{"compound": "α-cristobalite germanium oxide", "space_group": "No. 92", "system": "Ga at the Ge position (GaGe), 1 in every 8 substituted", "method": "r2SCAN+rVV10", "net spin moment of the cell [μB]": 1, "largest spin moment on one atom [μB]": 0.186}
{"compound": "monoclinic FeCaSbO5", "space_group": "No. 15", "system": "Ni at the Fe position (NiFe), 1 in every 4 substituted", "method": "optB88-vdW", "net spin moment of the cell [μB]": 2, "largest spin moment on one atom [μB]": 3.855}